When cubic potassium hexafluoromanganate(IV) is calculated with r²SCAN+U, the hydrostatic pressure coefficient of the energy gap is -11.2 meV/GPa, the calculated derivative of the band gap with respect to ln V is 0.27 eV, the calculated hydrostatic deformation potential of the lowest direct gap (dE/d ln V) is 0.27 eV, the logarithmic volume derivative of the magnetic moment is 0.03 and the modulus of hydrostatic compression is 23.8 GPa.